Computed values

optB86b-vdW predicts that the Sb(Te) defect (site 1 of 5) in orthorhombic Pb7HgTe8 (lead mercury telluride) in Pmmm (on 1 of 16 sublattice sites) (remark: doubtful: it includes the strain energy of another functional's geometry) has an energy of substitution of 1.26 eV.
HSE06 predicts that the Cl(S) defect (site 3 of 3) in monoclinic ordered CdS0.6Te0.4 in Cm (on 1 of 9 sublattice sites) (remark: doubtful: it includes the strain energy of another functional's geometry) has an energy of substitution of 0.80 eV.